Calculated properties

[HISS] O vacancy with added H near the amorphous HfO2/amorphous In3GaZn2O8 interface, within non-crystalline In3GaZn2O8, 6.4 Å from interface no. 1 (remark: one site in one model; shallow levels aren't counted; the passivant doesn't stay bonded at the defect; a nearby site is lower; a lower state of another sort isn't counted): stable charge state at the a-In3GaZn2O8 VBM = 3 e, charge state of lowest formation energy at the conduction band minimum of amorphous In3GaZn2O8 = 1 e
[TASK] V_O near the a-Al2O3/a-In3GaZn2O8 interface, within non-crystalline In3GaZn2O8, 2.6 Å from interface no. 1 (remark: one site in one model; shallow levels aren't counted; the defect moves or rebonds away from this site; a lower structure may be missing): stable charge state at the a-In3GaZn2O8 VBM = 2 e, charge state of lowest formation energy at the conduction band minimum of amorphous In3GaZn2O8 = 0.00 e